First-principles data

Calculations on a Dy3GaO6(110) slab (No. 36) with r2SCAN yield a surface energy of 1.15 J/m².

With r2SCAN, we obtain for a (210) slab of Zr2C (dizirconium carbide) (No. 136) a surface energy of 1.82 J/m².

Calculations on the (10-11) surface of LaFe6Pt2TlSb24 (R-3) (no spin) with r2SCAN (remark: may be polar) yield a surface energy of 0.85 J/m².

With r2SCAN, we obtain for a Sc4Zr2Tc3Al3(10-13) slab (No. 164) a surface energy of 1.99 J/m².

With r2SCAN, we obtain for a TiGeO4(100) slab (No. 119) a surface energy of 0.85 J/m².

Calculations on a Ca3YO4(01-15) slab (No. 166) with r2SCAN yield a surface energy of 0.89 J/m².

With r2SCAN, we obtain for a (130) slab of ScNbO4 (scandium orthoniobate) (No. 88) a surface energy of 1.24 J/m².

Calculations on the (0001) surface of Zn5O4S (P63/mmc) with r2SCAN yield a surface energy of 0.24 J/m².

With r2SCAN, we obtain for a TiSi15C16(11-20) slab (No. 156) a surface energy of 2.97 J/m².

With r2SCAN, we obtain for the (11-22) surface of BeGa2ThN4 (P3121) (another cut) (remark: may be polar) a surface energy of 1.49 J/m².

With r2SCAN, we obtain for a Cs6TlGaSb4(100) slab (No. 11) a surface energy of 0.14 J/m².

Calculations on a RuCd2Sb(212) slab (No. 136) with r2SCAN yield a surface energy of 0.96 J/m².

With r2SCAN, we obtain for the (112) surface of Mo5GeB2 (I4/mcm) a surface energy of 2.69 J/m².

With r2SCAN, we obtain for a (012) slab of TiO2 (titania) (No. 60) a surface energy of 1.08 J/m². As measured, TiO2 (rutile, P42/mnm) has a mean surface energy of 2.2 J/m² (surface enthalpy).

With r2SCAN, we obtain for a HfBeGa2(111) slab (No. 123) a surface energy of 1.54 J/m².

Calculations on the (111) surface of ScGe3 (Cmcm) with r2SCAN yield a surface energy of 1.03 J/m².